DFT results

Within SevenNet-0 (machine-learned potential), Hf2NTiV in P4/mmm is found to have a VRH shear modulus G of 51.02 GPa, a Hill-averaged Young's modulus of 137.4 GPa, an elastic stiffness coefficient c11 of 262.9 GPa, an elastic stiffness coefficient c12 of 106.0 GPa, an elastic stiffness coefficient c13 of 107.4 GPa and an elastic stiffness coefficient c33 of 192.0 GPa.

Within MACE-MPA-0 (machine-learned potential), V3In in Pm-3n (remark: doubtful: the cell is unstable against strain in DFT) is found to have a VRH shear modulus G of 31.74 GPa, a Hill-averaged Young's modulus of 88.94 GPa, an elastic stiffness coefficient c11 of 187.4 GPa, an elastic stiffness coefficient c12 of 131.4 GPa, an elastic stiffness coefficient c44 of 34.51 GPa and a Voigt-Reuss-Hill Poisson ratio ν_VRH of 0.401.

AlCu2InS4 in I-42m was studied in PET-OMAD-S (machine-learned potential), where its VRH shear modulus G equals 27.44 GPa, its Hill-averaged Young's modulus equals 73.88 GPa, its elastic stiffness coefficient c11 equals 103.0 GPa, its elastic stiffness coefficient c12 equals 71.82 GPa, its elastic stiffness coefficient c13 equals 68.75 GPa and its elastic stiffness coefficient c33 equals 97.49 GPa.

Within PET-OMat-S (machine-learned potential), MgPb2S2SnTe2 in P2/m is found to have a VRH shear modulus G of 24.08 GPa, a Hill-averaged Young's modulus of 61.60 GPa, a highest Γ-point phonon frequency of the simulation cell of 232.4 1/cm, a Voigt-Reuss-Hill Poisson ratio ν_VRH of 0.279, an isotropic aggregate VP of 3.525 km s⁻¹ and a transverse wave speed cT in a polycrystalline solid of 1.951 km s⁻¹.

Br2CdCl2K2 in I4/mmm was studied in PBEsol, where its VRH shear modulus G equals 8.04 GPa, its Hill-averaged Young's modulus equals 21.38 GPa, its elastic stiffness coefficient c11 equals 42.21 GPa, its elastic stiffness coefficient c12 equals 9.58 GPa and its elastic stiffness coefficient c13 equals 12.32 GPa.

C3TiVW in P3m1 was studied in SevenNet-l3i5 (machine-learned potential), where its VRH shear modulus G equals 135.8 GPa, its Hill-averaged Young's modulus equals 356.7 GPa, its elastic stiffness coefficient c11 equals 489.1 GPa, its elastic stiffness coefficient c12 equals 219.0 GPa, its elastic stiffness coefficient c13 equals 246.8 GPa and its elastic stiffness coefficient c33 equals 464.4 GPa.

Na2BaSnBr6 in R3 was studied in MACE-MPA-0 (machine-learned potential), where its VRH shear modulus G equals 5.80 GPa, its Hill-averaged Young's modulus equals 15.45 GPa, its elastic stiffness coefficient c11 equals 24.60 GPa, its elastic stiffness coefficient c12 equals 13.70 GPa, its elastic stiffness coefficient c13 equals 11.20 GPa and its elastic stiffness coefficient c33 equals 19.09 GPa.

As3PSn4Sr4 in Cm was studied in MACE-MPA-0 (machine-learned potential), where its VRH shear modulus G equals 16.34 GPa, its Hill-averaged Young's modulus equals 41.89 GPa, its highest Γ-point phonon frequency of the simulation cell equals 179.7 1/cm, its Voigt-Reuss-Hill Poisson ratio ν_VRH equals 0.282, its isotropic aggregate VP equals 3.207 km s⁻¹ and its transverse wave speed cT in a polycrystalline solid equals 1.767 km s⁻¹.

Within PBEsol, Hg5Se4Te in R3m is found to have a VRH shear modulus G of 13.87 GPa, a Hill-averaged Young's modulus of 38.03 GPa, an elastic stiffness coefficient c11 of 72.43 GPa, an elastic stiffness coefficient c12 of 39.54 GPa, an elastic stiffness coefficient c13 of 34.63 GPa and an elastic stiffness coefficient c33 of 78.41 GPa.

KLi2NaTe2 in P4mm was studied in PET-MAD-S 1.6 (machine-learned potential), where its VRH shear modulus G equals 12.72 GPa, its Hill-averaged Young's modulus equals 32.29 GPa, its elastic stiffness coefficient c11 equals 49.82 GPa, its elastic stiffness coefficient c12 equals 6.30 GPa, its elastic stiffness coefficient c13 equals 16.83 GPa and its elastic stiffness coefficient c33 equals 31.24 GPa.

BiLaO8V2 in I-4m2 was studied in PBEsol, where its VRH shear modulus G equals 34.48 GPa, its Hill-averaged Young's modulus equals 94.23 GPa, its highest Γ-point phonon frequency of the simulation cell equals 871.2 1/cm, its excess enthalpy over a mechanical mixture of I41/amd BiVO4 and I41/amd LaVO4 equals 5.299 meV per atom, its Voigt-Reuss-Hill Poisson ratio ν_VRH equals 0.366 and its isotropic aggregate VP equals 5.468 km s⁻¹.

Within PET-OMAD-S (machine-learned potential), S2Se2SnZr in Imm2 is found to have a VRH shear modulus G of 21.59 GPa, a Hill-averaged Young's modulus of 54.22 GPa, a Voigt-Reuss-Hill Poisson ratio ν_VRH of 0.256, an isotropic aggregate VP of 3.663 km s⁻¹, a transverse wave speed cT in a polycrystalline solid of 2.099 km s⁻¹ and a Debye temperature ΘD from the average sound velocity of 239.3 K.

Ca2GeO4 in Ama2 was studied in rigid-ion Morse (force field), where its VRH shear modulus G equals 32.45 GPa, its Hill-averaged Young's modulus equals 85.31 GPa, its Voigt-Reuss-Hill Poisson ratio ν_VRH equals 0.314, its isotropic aggregate VP equals 5.633 km s⁻¹, its transverse wave speed cT in a polycrystalline solid equals 2.931 km s⁻¹ and its Debye temperature ΘD from the average sound velocity equals 409.0 K.

Within SevenNet-0 (machine-learned potential), Nb8Mn in I4/mmm is found to have a VRH shear modulus G of 22.54 GPa, a Hill-averaged Young's modulus of 64.88 GPa, an elastic stiffness coefficient c11 of 207.3 GPa, an elastic stiffness coefficient c12 of 154.4 GPa, an elastic stiffness coefficient c13 of 161.8 GPa and an elastic stiffness coefficient c33 of 226.8 GPa.

Ti2MoAu in Ama2 was studied in PBEsol, where its VRH shear modulus G equals 79.57 GPa, its Hill-averaged Young's modulus equals 209.1 GPa, its Voigt-Reuss-Hill Poisson ratio ν_VRH equals 0.314, its isotropic aggregate VP equals 5.357 km s⁻¹, its transverse wave speed cT in a polycrystalline solid equals 2.791 km s⁻¹ and its Debye temperature ΘD from the average sound velocity equals 370.6 K.

Within PBEsol, Bi2OTe2 in Cmc21 is found to have a VRH shear modulus G of 14.94 GPa, a Hill-averaged Young's modulus of 39.18 GPa, a Voigt-Reuss-Hill Poisson ratio ν_VRH of 0.311, an isotropic aggregate VP of 2.586 km s⁻¹ and a transverse wave speed cT in a polycrystalline solid of 1.354 km s⁻¹.

N4V3W in Pmm2 was studied in MACE-MPA-0 (machine-learned potential), where its VRH shear modulus G equals 124.5 GPa, its Hill-averaged Young's modulus equals 327.1 GPa, its Voigt-Reuss-Hill Poisson ratio ν_VRH equals 0.313, its isotropic aggregate VP equals 7.145 km s⁻¹, its transverse wave speed cT in a polycrystalline solid equals 3.726 km s⁻¹ and its Debye temperature ΘD from the average sound velocity equals 594.8 K.

YInS3 in R3c was studied in SevenNet-0 (machine-learned potential), where its VRH shear modulus G equals 17.94 GPa, its Hill-averaged Young's modulus equals 49.55 GPa, its elastic stiffness coefficient c11 equals 98.37 GPa, its elastic stiffness coefficient c12 equals 63.45 GPa, its elastic stiffness coefficient c13 equals 53.58 GPa and its elastic stiffness coefficient c33 equals 90.33 GPa.

Within PET-MAD-S 1.6 (machine-learned potential), CuInZr6 in Pm-3 is found to have a VRH shear modulus G of 46.51 GPa, a Hill-averaged Young's modulus of 120.7 GPa, an elastic stiffness coefficient c11 of 175.3 GPa, an elastic stiffness coefficient c12 of 61.08 GPa, an elastic stiffness coefficient c44 of 40.52 GPa and a Voigt-Reuss-Hill Poisson ratio ν_VRH of 0.297.

Within PET-MAD-S 1.6 (machine-learned potential), Li8Po3Te in Pm-3m is found to have a VRH shear modulus G of 16.64 GPa, a Hill-averaged Young's modulus of 40.94 GPa, a highest Γ-point phonon frequency of the simulation cell of 378.3 1/cm, an excess enthalpy over a mechanical mixture of Fm-3m Li2Po and Fm-3m Li2Te of 1.397 meV per atom, a Voigt-Reuss-Hill Poisson ratio ν_VRH of 0.230 and an isotropic aggregate VP of 3.226 km s⁻¹.

Within PBEsol, Ca3Mg3In2 in P-62m is found to have a VRH shear modulus G of 13.91 GPa, a Hill-averaged Young's modulus of 36.51 GPa, an elastic stiffness coefficient c11 of 50.33 GPa, an elastic stiffness coefficient c12 of 24.02 GPa, an elastic stiffness coefficient c13 of 28.18 GPa and an elastic stiffness coefficient c33 of 34.71 GPa.

Within GFN1-xTB (tight binding), Al3As2Ga2P3 in R3m is found to have a VRH shear modulus G of 34.19 GPa, a Hill-averaged Young's modulus of 87.24 GPa, an elastic stiffness coefficient c11 of 118.1 GPa, an elastic stiffness coefficient c12 of 42.70 GPa, an elastic stiffness coefficient c13 of 34.24 GPa and an elastic stiffness coefficient c33 of 125.3 GPa.

Within SevenNet-l3i5+D3(BJ) (machine-learned potential), FLiO3Se in C2/m is found to have a VRH shear modulus G of 8.12 GPa, a Hill-averaged Young's modulus of 21.16 GPa and a Voigt-Reuss-Hill Poisson ratio ν_VRH of 0.302.

Within HSE06, Sn3Pb2Si3 in P3m1 is found to have a VRH shear modulus G of 31.57 GPa, a Hill-averaged Young's modulus of 78.29 GPa, an elastic stiffness coefficient c11 of 94.68 GPa, an elastic stiffness coefficient c12 of 32.13 GPa, an elastic stiffness coefficient c13 of 21.12 GPa and an elastic stiffness coefficient c33 of 113.7 GPa.